| formula | symmetry | system | expt. | method | remark | result |
|---|---|---|---|---|---|---|
| divanadium hydride (V2H) | C222, #21 | - | VH0.5 (alloy): bulk modulus = 193.5 GPa (298 K, DAC XRD compression) | PET-MAD-S 1.6 (machine-learned potential) | - | bulk modulus K 171 GPa |
| VZrO4 | Pmc21, #26 | cell parameters taken from TiVO4 | - | DFT (PBEsol) | - | magnetic moment 0.17 μB per atom |
| NbTaO5 | P21/m, #11 | +1.6% (001) biaxial strain, out-of-plane dimension fixed | - | PET-MAD-S 1.6 (machine-learned potential) | - | elastic strain energy 7.330 meV atom⁻¹; average in-plane stress (σ_xx + σ_yy)/2 (tensile > 0) 4.985 GPa |
| TiCo | Pm-3m, #221 | at 6 gigapascals | - | EAM (force field) | - | mean atomic volume 13.6 Å³/atom |
| ordered CsTlBr0.5Cl2.5 | I4mm, #107 | -1.2% strain applied along the [100] axis | - | HSE06@PBE | - | calculated VBM–CBM gap 1.24 eV |
| ordered Hf0.5Zr0.5Si2 | Pmma, #51 | +1% (010) biaxial strain, out-of-plane dimension fixed | - | DFT (PBEsol) | - | density of electronic states g(E) within roughly 0.4 eV on either side of the Fermi level 0.256 states/eV per atom |
| SnSi3O8 | C2 | on the lattice of GeSi3O8 | - | DFT-LDA | - | effective mass of electrons 0.58 m_0 |
| Bi2P2Se3 | R-3m, #166 | - | - | PET-MAD-S 1.6 (machine-learned potential) | doubtful: it relaxed to a cell whose proportions differ from the given one's by over 8% | ΔH_f 0.13 eV per atom |
| Al4Ni3Pt | Cmmm, #65 | - | - | SevenNet-0 (machine-learned potential) | - | ΔH_f -0.74 eV per atom |
| AlScYN3 | C2/m, #12 | - | - | DFT (PBEsol) | - | effective mass of electrons 0.27 m_0 |
| SnPb3Te4 | P4/mmm, #123 | - | - | DFT (PBE) | - | mean atomic volume 34.8 Å³/atom |
| HfSeTe | P21/m, #11 | - | - | DFT (r2SCAN) | - | density of electronic states g(E) within roughly 0.4 eV on either side of the Fermi level 0.131 states/eV per atom |